DFT results

We ran harmonic transition-state theory on r2SCAN+rVV10//rev-vdW-DF2 on CHCCHCHCO(ads) → CHCCHCHC(ads) + O(ads) on the Ir(100) surface (remark: the same calculation in rev-vdW-DF2 missed its lab check on barriers) and found that its decadic logarithm of the forward rate coefficient in s⁻¹ at 200 °C is 4.2, its decadic logarithm of the forward rate coefficient in s⁻¹ at 300 °C is 5.7, its decadic logarithm of the forward rate coefficient in s⁻¹ at 400 °C is 6.7 and its common logarithm of the rate constant of the back reaction in s⁻¹ per site, at 300 °C and unit coverages is 5.8.
We ran harmonic transition-state theory on optB88-vdW//rev-vdW-DF2 on the reaction MoO2(acac)2* → MoO(acac)2* + O* on Mo(321) precovered with 5.4 CO per nm² (1.67 nm² cell, acac: acetylacetonate) (remark: the same calculation in rev-vdW-DF2 missed its lab check on clean surfaces' barriers; the surface itself rearranges; the layer rearranges into a higher form than its reference, and a lower one may exist; may be too fast, as any rise to the separated fragments isn't counted) and found that its decadic logarithm of the forward rate coefficient in s⁻¹ at 200 °C is 8.1, its decadic logarithm of the forward rate coefficient in s⁻¹ at 300 °C is 9.1, its decadic logarithm of the forward rate coefficient in s⁻¹ at 400 °C is 9.8 and its log10 of the reactive sticking coefficient at 300 °C, neglecting site blocking by the layer is 0.0.
When the surface reaction CH3CH2OH(ads) → CH3CH2O(ads) + H(ads) on Rh(111) precovered with 1.9 ethylcyclopentadienyl groups per nm² (1.57 nm² cell) is calculated with harmonic transition-state theory on rev-vdW-DF2 (remark: this method missed its lab check on clean surfaces' barriers), the decadic logarithm of the forward rate coefficient in s⁻¹ at 200 °C is 7.7, the decadic logarithm of the forward rate coefficient in s⁻¹ at 300 °C is 8.4, the decadic logarithm of the forward rate coefficient in s⁻¹ at 400 °C is 9.0 and the common logarithm of the rate constant of the back reaction in s⁻¹ per site, at 300 °C and unit coverages is 7.1.
When the reaction Ti(N(CH3)2)2Cl2* → Ti(N(CH3)2)2Cl* + Cl* on Al-terminated Al3Ti(110) precovered with 17.1 Al per nm² (1.4 nm² cell) is calculated with harmonic transition-state theory on RPBE//rev-vdW-DF2 (remark: may be too fast, as any rise to the separated fragments isn't counted; the reactant is unbound in this method, so this means little), the decadic logarithm of the forward rate coefficient in s⁻¹ at 200 °C is 11.7, the decadic logarithm of the forward rate coefficient in s⁻¹ at 300 °C is 12.0 and the decadic logarithm of the forward rate coefficient in s⁻¹ at 400 °C is 12.2.
When the reaction HfCl* → Hf* + Cl* on Hf/N-terminated HfN(100) is calculated with harmonic transition-state theory on rev-vdW-DF2 (remark: this method missed its lab check on barriers), the decadic logarithm of the forward rate coefficient in s⁻¹ at 200 °C is 4.3, the decadic logarithm of the forward rate coefficient in s⁻¹ at 300 °C is 5.8, the decadic logarithm of the forward rate coefficient in s⁻¹ at 400 °C is 6.8 and the common logarithm of the rate constant of the back reaction in s⁻¹ per site, at 300 °C and unit coverages is 10.5.
When HI* dissociation to H* + I* on Si-terminated tetragonal MoSi2(112) at a preadsorbed I density of 6.5 nm⁻² (1.24 nm² cell) is calculated with harmonic transition-state theory on r2SCAN+rVV10//rev-vdW-DF2 (remark: the same calculation in rev-vdW-DF2 missed its lab check on clean surfaces' barriers; the surface itself rearranges; the layer has a lower arrangement that the search missed), the decadic logarithm of the forward rate coefficient in s⁻¹ at 200 °C is 8.6, the decadic logarithm of the forward rate coefficient in s⁻¹ at 300 °C is 9.2 and the decadic logarithm of the forward rate coefficient in s⁻¹ at 400 °C is 9.7.
We ran harmonic transition-state theory on r2SCAN+rVV10//rev-vdW-DF2 on the reaction CHCHCHCCH* → CHCCH* + C2H2* on Co/Si-terminated CoSi2(110) (remark: the same calculation in rev-vdW-DF2 missed its lab check on barriers) and found that its decadic logarithm of the forward rate coefficient in s⁻¹ at 200 °C is -5.1, its decadic logarithm of the forward rate coefficient in s⁻¹ at 300 °C is -2.0, its decadic logarithm of the forward rate coefficient in s⁻¹ at 400 °C is 0.2 and its common logarithm of the rate constant of the back reaction in s⁻¹ per site, at 300 °C and unit coverages is 3.5.
When the reaction CH2CCHN* → CH2CCN* + H* on Al/Cu-terminated θ-CuAl2(101) is calculated with harmonic transition-state theory on rev-vdW-DF2 (remark: this method missed its lab check on barriers; the surface itself rearranges), the decadic logarithm of the forward rate coefficient in s⁻¹ at 200 °C is 0.1, the decadic logarithm of the forward rate coefficient in s⁻¹ at 300 °C is 2.5, the decadic logarithm of the forward rate coefficient in s⁻¹ at 400 °C is 4.1 and the common logarithm of the rate constant of the back reaction in s⁻¹ per site, at 300 °C and unit coverages is 7.2.
We ran harmonic transition-state theory on RPBE//rev-vdW-DF2 on the reaction Ni(iPr-dad)2* → Ni(iPr-dad)* + iPr-dad* on Ni/Si-terminated NiSi(111) precovered with 1.3 N(CH3)2 per nm² (1.54 nm² cell, iPr-dad: 1,4-diisopropyl-1,4-diazabutadiene) (remark: the barrier may be too high, as the path starts above the reactants' lowest state; DFT didn't follow the whole path; may be too fast, as any rise to the separated fragments isn't counted; the reactant is unbound in this method, so this means little) and found that its decadic logarithm of the forward rate coefficient in s⁻¹ at 200 °C is -5.6, its decadic logarithm of the forward rate coefficient in s⁻¹ at 300 °C is -2.6 and its decadic logarithm of the forward rate coefficient in s⁻¹ at 400 °C is -0.5.
When the surface step NiCl2* → NiCl* + Cl* on the Ni termination of δ-Ni2Si(100) (cell axes b < a < c) covered beforehand with 3.8 N(CH3)2 per nm² (1.05 nm² cell) is calculated with harmonic transition-state theory on RPBE//rev-vdW-DF2 (remark: the surface itself rearranges; the layer rearranges into a higher form than its reference, and a lower one may exist), the decadic logarithm of the forward rate coefficient in s⁻¹ at 200 °C is 12.6, the decadic logarithm of the forward rate coefficient in s⁻¹ at 300 °C is 12.7, the decadic logarithm of the forward rate coefficient in s⁻¹ at 400 °C is 12.7 and the log10 of the reactive sticking coefficient at 300 °C, neglecting site blocking by the layer is 0.0.
We ran harmonic transition-state theory on r2SCAN+rVV10//rev-vdW-DF2 on SiHCl3(ads) → SiHCl2(ads) + Cl(ads) on RhSi(011) (MnP structure, b < a < c), Si termination, Si precoverage 12.6 nm⁻² (1.58 nm² cell) (remark: the same calculation in rev-vdW-DF2 missed its lab check on clean surfaces' barriers; the search may have missed a lower arrangement of the layer; the saddle is mainly another motion than the bond's breaking) and found that its decadic logarithm of the forward rate coefficient in s⁻¹ at 200 °C is 7.2, its decadic logarithm of the forward rate coefficient in s⁻¹ at 300 °C is 8.1, its decadic logarithm of the forward rate coefficient in s⁻¹ at 400 °C is 8.7 and its base-10 logarithm of the reactive sticking coefficient at 300 °C is -4.2.
We ran harmonic transition-state theory on RPBE//rev-vdW-DF2 on the reaction Ru(cymene)(tmm)* → Ru(cyclo[C(C(CH3)2)CHCHC(CH3)CHCH])(tmm)* + H* on Ru(0001) precovered with 7.5 NH per nm² (1.59 nm² cell, cymene: p-cymene, tmm: trimethylenemethane) (remark: the layer has a lower arrangement that the search missed; may be too fast, as any rise to the separated fragments isn't counted; the reactant is unbound in this method, so this means little) and found that its decadic logarithm of the forward rate coefficient in s⁻¹ at 200 °C is -16.4, its decadic logarithm of the forward rate coefficient in s⁻¹ at 300 °C is -11.4 and its decadic logarithm of the forward rate coefficient in s⁻¹ at 400 °C is -7.9.
When the reaction Al(EtCp)(CH3)2* → Al(EtCp)(CH3)* + CH3* on Al-terminated RuAl(100) is calculated with harmonic transition-state theory on rev-vdW-DF2 (remark: this method missed its lab check on barriers; an adsorbate's ring lies on the surface, and has nearly left its metal), the decadic logarithm of the forward rate coefficient in s⁻¹ at 200 °C is 3.0, the decadic logarithm of the forward rate coefficient in s⁻¹ at 300 °C is 4.9 and the decadic logarithm of the forward rate coefficient in s⁻¹ at 400 °C is 6.2.
We ran harmonic transition-state theory on rev-vdW-DF2 on the reaction WOF4* → WF4* + O* on Si-terminated tetragonal WSi2(112) precovered with 14.5 Si per nm² (1.24 nm² cell) (remark: this method missed its lab check on clean surfaces' barriers; an adsorbed state may be short-lived; the search may have missed a lower arrangement of the layer; only an estimate, as no saddle converged; may be too fast, as any rise to the separated fragments isn't counted) and found that its decadic logarithm of the forward rate coefficient in s⁻¹ at 200 °C is 7.1, its decadic logarithm of the forward rate coefficient in s⁻¹ at 300 °C is 7.9 and its decadic logarithm of the forward rate coefficient in s⁻¹ at 400 °C is 8.5.
We ran harmonic transition-state theory on RPBE//rev-vdW-DF2 on the reaction Al(CH3)2Cl* → Al(CH3)Cl* + CH3* on Al/Ni-terminated NiAl(110) precovered with 3.0 (EtCp) per nm² (1.64 nm² cell) (remark: it may split as it lands; may be too fast, as any rise to the separated fragments isn't counted; the reactant is unbound in this method, so this means little) and found that its decadic logarithm of the forward rate coefficient in s⁻¹ at 200 °C is -2.7, its decadic logarithm of the forward rate coefficient in s⁻¹ at 300 °C is -0.2 and its decadic logarithm of the forward rate coefficient in s⁻¹ at 400 °C is 1.6.
We ran harmonic transition-state theory on optB88-vdW//rev-vdW-DF2 on the surface reaction Si2Cl6(ads) → 2 SiCl3(ads) on Si-terminated C54-TiSi2(111) with 8.8 CH3 per nm² coadsorbed (1.36 nm² cell) (remark: the same calculation in rev-vdW-DF2 missed its lab check on clean surfaces' barriers; the surface itself rearranges; the layer rearranges into a higher form than its reference, and a lower one may exist; may include a further rebuilding of the surface; only an estimate, as no saddle converged; may be too fast, as any rise to the separated fragments isn't counted) and found that its decadic logarithm of the forward rate coefficient in s⁻¹ at 200 °C is -39.2, its decadic logarithm of the forward rate coefficient in s⁻¹ at 300 °C is -30.3, its decadic logarithm of the forward rate coefficient in s⁻¹ at 400 °C is -24.1 and its log10 of the reactive sticking coefficient at 300 °C, neglecting site blocking by the layer is -42.3.